SiC3H9Cl (space group P21/m)
functional: r2SCAN+rVV10
electron density of states mass: 0.54 m_e
effective density of conduction states at 300 K: 9.9e+18 per cm³
distance to the next conduction band: 0.79 eV
hole mass: 4.7 m_e
hole density of states mass: 8.5 m_e
effective density of valence states at 300 K: 6.2e+20 per cm³

trigonal BiScUO₆ (space group P3̄1c)
functional: r²SCAN
electron density of states mass: 24 m_e
effective density of conduction states at 300 K: 3e+21 per cm³
distance to the next conduction band: 0.00 eV
hole mass: 1.3 m_e
hole density of states mass: 1.5 m_e
effective density of valence states at 300 K: 4.5e+19 per cm³

rhombohedral SrMgAsI (space group R3̄m)
functional: r2SCAN+rVV10
electron density of states mass: 1.4 m_e
effective density of conduction states at 300 K: 4.3e+19 per cm³
distance to the next conduction band: 0.50 eV
hole mass: 1.4 m_e
hole density of states mass: 2.6 m_e
effective density of valence states at 300 K: 1.1e+20 per cm³

KNiAsCl6 (space group P312)
functional: r2SCAN+U+rVV10
electron density of states mass: 12 m_e
effective density of conduction states at 300 K: 1.1e+21 per cm³
distance to the next conduction band of its spin: 0.01 eV
distance to the conduction bottom of the other spin: 0.82 eV
hole mass: 11 m_e
hole density of states mass: 10 m_e

hexagonal rubidium manganese trichloride (space group P6₃/mmc)
functional: r2SCAN+U+rVV10
electron density of states mass: 9.1 m_e
effective density of conduction states at 300 K: 6.8e+20 per cm³
distance to the next conduction band of its spin: 0.00 eV
hole mass: 6.0 m_e
hole density of states mass: 12 m_e
effective density of valence states at 300 K: 1.1e+21 per cm³

Tl4Ta2Se11 (space group P-1)
functional: r2SCAN+rVV10
electron density of states mass: 4.2 m_e
effective density of conduction states at 300 K: 2.2e+20 per cm³
distance to the next conduction band: 0.00 eV
hole mass: 2.0 m_e
hole density of states mass: 2.9 m_e
effective density of valence states at 300 K: 1.3e+20 per cm³

orthorhombic Rb₂PdBr₂Cl₂ (space group Cmmm)
functional: r2SCAN+rVV10
electron density of states mass: 1.5 m_e
effective density of conduction states at 300 K: 4.7e+19 per cm³
distance to the next conduction band: 3.89 eV
hole mass: 5.2 m_e
hole density of states mass: 5.9 m_e
effective density of valence states at 300 K: 3.6e+20 per cm³

Li2SrSnO4 (space group I-42m)
functional: r²SCAN
electron density of states mass: 0.47 m_e
effective density of conduction states at 300 K: 8.1e+18 per cm³
distance to the next conduction band: 3.04 eV
hole mass: 3.7 m_e
hole density of states mass: 7.3 m_e
effective density of valence states at 300 K: 5e+20 per cm³

tetragonal SrCa₂SbN (space group P4/mmm)
functional: r²SCAN
electron density of states mass: 0.47 m_e
effective density of conduction states at 300 K: 8e+18 per cm³
distance to the next conduction band: 0.00 eV
hole mass: 0.29 m_e
hole density of states mass: 0.32 m_e
effective density of valence states at 300 K: 4.6e+18 per cm³

trigonal NaCdAlCl₆ (space group P312)
functional: r2SCAN+rVV10
electron density of states mass: 0.45 m_e
effective density of conduction states at 300 K: 7.6e+18 per cm³
distance to the next conduction band: 0.78 eV
hole mass: 5.6 m_e
hole density of states mass: 19 m_e
effective density of valence states at 300 K: 2.1e+21 per cm³

CsNdS4 (space group P4/nbm)
functional: r2SCAN+rVV10
electron density of states mass: 2.0 m_e
effective density of conduction states at 300 K: 7.1e+19 per cm³
distance to the next conduction band: 0.44 eV
hole mass: 0.51 m_e
hole density of states mass: 1.2 m_e
effective density of valence states at 300 K: 3.4e+19 per cm³

orthorhombic LaGaOSe₂ (space group Pca2₁)
functional: r²SCAN
electron density of states mass: 1.6 m_e
effective density of conduction states at 300 K: 5.1e+19 per cm³
distance to the next conduction band: 0.37 eV
hole mass: 1.0 m_e
hole density of states mass: 1.2 m_e
effective density of valence states at 300 K: 3.3e+19 per cm³

RbCoBr3 (space group P63/mmc)
functional: r2SCAN+U+rVV10
electron density of states mass: 11 m_e
effective density of conduction states at 300 K: 9.5e+20 per cm³
distance to the next conduction band of its spin: 0.00 eV
hole mass: 2.1 m_e
hole density of states mass: 5.7 m_e
effective density of valence states at 300 K: 3.4e+20 per cm³

triclinic Mg₂Ta₂O₇ (space group P1̄)
functional: r²SCAN
electron density of states mass: 2.0 m_e
effective density of conduction states at 300 K: 7.3e+19 per cm³
distance to the next conduction band: 0.72 eV
hole mass: 3.2 m_e
hole density of states mass: 5.4 m_e
effective density of valence states at 300 K: 3.1e+20 per cm³

NaPrS2 (space group R-3m)
functional: r²SCAN
electron density of states mass: 1.3 m_e
effective density of conduction states at 300 K: 3.9e+19 per cm³
distance to the next conduction band: 2.54 eV
hole mass: 1.5 m_e
hole density of states mass: 4.1 m_e
effective density of valence states at 300 K: 2.1e+20 per cm³

C9H9CuNO2S (space group P-1)
functional: r2SCAN+rVV10
electron density of states mass: 14 m_e
effective density of conduction states at 300 K: 1.4e+21 per cm³
distance to the next conduction band of its spin: 0.01 eV
hole mass: 19 m_e
hole density of states mass: 12 m_e
effective density of valence states at 300 K: 9.8e+20 per cm³

trigonal AsTeBr (space group P3m1)
functional: r2SCAN+rVV10
electron density of states mass: 0.28 m_e
effective density of conduction states at 300 K: 3.8e+18 per cm³
distance to the next conduction band: 0.54 eV
hole mass: 0.71 m_e
hole density of states mass: 1.9 m_e
effective density of valence states at 300 K: 6.8e+19 per cm³

triclinic Ca₃Fe₂Re₂O₁₂ (space group P1)
functional: r2SCAN+U
electron density of states mass: 6.4 m_e
effective density of conduction states at 300 K: 4.1e+20 per cm³
distance to the next conduction band of its spin: 0.02 eV
hole mass: 8.4 m_e
hole density of states mass: 9.3 m_e
effective density of valence states at 300 K: 7.1e+20 per cm³

orthorhombic CsAgMnTe₂ (space group Cmme)
functional: r2SCAN+rVV10
electron density of states mass: 0.56 m_e
effective density of conduction states at 300 K: 1.1e+19 per cm³
distance to the next conduction band of its spin: 0.18 eV
hole mass: 1.6 m_e
hole density of states mass: 2.7 m_e
effective density of valence states at 300 K: 1.1e+20 per cm³

orthorhombic CsAu₂PSe₄ (space group I222)
functional: r2SCAN+rVV10
electron density of states mass: 1.3 m_e
effective density of conduction states at 300 K: 3.8e+19 per cm³
distance to the next conduction band: 0.99 eV
hole mass: 0.68 m_e
hole density of states mass: 0.83 m_e
effective density of valence states at 300 K: 1.9e+19 per cm³

orthorhombic NaLi₂AsS₄ (space group Pmn2₁)
functional: r²SCAN
electron density of states mass: 2.1 m_e
effective density of conduction states at 300 K: 7.8e+19 per cm³
distance to the next conduction band: 0.00 eV
hole mass: 1.5 m_e
hole density of states mass: 1.6 m_e
effective density of valence states at 300 K: 4.8e+19 per cm³

Li3VS4 (space group P-43m)
functional: r2SCAN+rVV10
electron density of states mass: 3.7 m_e
effective density of conduction states at 300 K: 1.8e+20 per cm³
distance to the next conduction band: 0.00 eV
hole mass: 1.9 m_e
hole density of states mass: 4.5 m_e
effective density of valence states at 300 K: 2.4e+20 per cm³

PdIn6Ga2O8 (space group Fm-3m)
functional: r²SCAN
electron density of states mass: 0.18 m_e
effective density of conduction states at 300 K: 2e+18 per cm³
distance to the next conduction band: 2.56 eV
hole mass: 5.2 m_e
hole density of states mass: 29 m_e
effective density of valence states at 300 K: 3.8e+21 per cm³

triclinic C₁₃H₉Cl₂N₅ (space group P1̄)
functional: r2SCAN+rVV10
electron density of states mass: 6.0 m_e
effective density of conduction states at 300 K: 3.7e+20 per cm³
distance to the next conduction band: 0.03 eV
hole mass: 7.5 m_e
hole density of states mass: 6.0 m_e
effective density of valence states at 300 K: 3.7e+20 per cm³

Li2CaNiH8 (space group P-3m1)
functional: r²SCAN
electron density of states mass: 0.97 m_e
effective density of conduction states at 300 K: 2.4e+19 per cm³
distance to the next conduction band: 2.17 eV
hole mass: 0.52 m_e
hole density of states mass: 0.56 m_e
effective density of valence states at 300 K: 1.1e+19 per cm³

PbAl4O7 (space group Pmn21)
functional: r²SCAN
electron density of states mass: 0.65 m_e
effective density of conduction states at 300 K: 1.3e+19 per cm³
distance to the next conduction band: 0.65 eV
hole mass: 2.9 m_e
hole density of states mass: 2.8 m_e
effective density of valence states at 300 K: 1.1e+20 per cm³

monoclinic Rb₂Y₂ZrSe₆ (space group C2/m)
functional: r2SCAN+rVV10
electron density of states mass: 1.2 m_e
effective density of conduction states at 300 K: 3.3e+19 per cm³
distance to the next conduction band: 0.25 eV
hole mass: 0.68 m_e
hole density of states mass: 1.5 m_e
effective density of valence states at 300 K: 4.8e+19 per cm³

Na6O(AsO4)Cl (space group F-43m)
functional: r²SCAN
electron density of states mass: 0.44 m_e
effective density of conduction states at 300 K: 7.4e+18 per cm³
distance to the next conduction band: 2.95 eV
distance to the next valence band: 0.00 eV

monoclinic lutetium oxyfluoride
functional: r²SCAN
electron density of states mass: 0.47 m_e
effective density of conduction states at 300 K: 8.1e+18 per cm³
distance to the next conduction band: 1.02 eV
hole mass: 2.1 m_e
hole density of states mass: 11 m_e
effective density of valence states at 300 K: 9.6e+20 per cm³

triclinic Na₂AgHgF₈ (space group P1̄)
functional: r²SCAN
electron density of states mass: 11 m_e
effective density of conduction states at 300 K: 9.2e+20 per cm³
distance to the next conduction band of its spin: 0.46 eV
distance to the conduction bottom of the other spin: 0.49 eV
hole mass: 20 m_e
hole density of states mass: 14 m_e

hexagonal Y₃CoAlS₇ (space group P6₃)
functional: r²SCAN
electron density of states mass: 4.5 m_e
effective density of conduction states at 300 K: 2.4e+20 per cm³
distance to the next conduction band of its spin: 0.47 eV
hole mass: 5.4 m_e
hole density of states mass: 4.8 m_e
effective density of valence states at 300 K: 2.7e+20 per cm³

orthorhombic RaGeN₂ (space group Cmce)
functional: r²SCAN
electron density of states mass: 0.25 m_e
effective density of conduction states at 300 K: 3.2e+18 per cm³
distance to the next conduction band: 1.17 eV
hole mass: 1.6 m_e
hole density of states mass: 4.1 m_e
effective density of valence states at 300 K: 2.1e+20 per cm³